Computed values

Q: What does r2SCAN give for monoclinic Mn3FeB2C2 (space group No. 6)?
A: The bulk modulus is 175 GPa.

Q: What does r2SCAN+SOC give for the (10-10) surface of Sc2Au3In (space group P-3m1) (4.1 Å film)?
A: The WF is 3.8 eV.

Task: estimate the r2SCAN result for rhombohedral PtAg(10-11) (space group No. 166) (7.2 Å thick film).
Answer: density of states N(E) averaged over approximately E_F ± 0.2 eV 0.980 states/eV per atom

Task: estimate the r2SCAN result for substitutional Al on the Ga site (Al(Ga)) in tetragonal Ti5IrGa2 (space group No. 139) (with 25% aluminum).
Answer: density of states N(E) averaged over approximately E_F ± 0.4 eV 0.766 states/eV per atom

Task: estimate the r2SCAN result for the (10-10) surface of CaScSe2 (space group R-3m) (4.5 Å film).
Answer: surface formation energy 0.8 J/m2

Q: What does r2SCAN+SOC give for PdAuAg (space group C2) (remark: doubtful: it includes the strain energy of another functional's geometry)?
A: The heat of formation is -0.1 eV/atom.

Task: estimate the HSE06 result for tetragonal CoNiCu3Al5(110) (space group No. 99) (6.2 Å thick film).
Answer: computed bandgap energy 0.0 eV

Q: What does r2SCAN give for the (010) surface of K2Li3Br5 (space group C2/m) (4.2 Å film)?
A: The computed E_g (direct) is 5.318 eV.

Q: What does optB88-vdW give for a neutral N vacancy (V(N)) (site 2 of 2) in trigonal Zr8In2C3N3 (space group No. 164) (48-atom cell, chemical potentials of the pure elements) (remark: doubtful: it includes the strain energy of another functional's geometry)?
A: The energy of formation is 4.9 eV.

Task: estimate the LDA result for a neutral Ni vacancy (V(Ni)) in trigonal NiCuAl4 (space group No. 164) (24-atom cell, chemical potentials of the pure elements) (remark: doubtful: it includes the strain energy of another functional's geometry).
Answer: energy of formation 1.7 eV

Task: estimate the r2SCAN+D3(BJ) result for substitutional Pb on the Sn site (Pb(Sn)) (site 4 of 4) in monoclinic Sn4PtS9Se (space group No. 8) (with 12.5% lead).
Answer: computed widest band gap in the vicinity of the Fermi level 0.745 eV and computed HOMO-LUMO gap 0.745 eV

Task: estimate the PBEsol result for tetragonal Mg4Sc5Al (space group No. 123).
Answer: heat of formation -0.1 eV/atom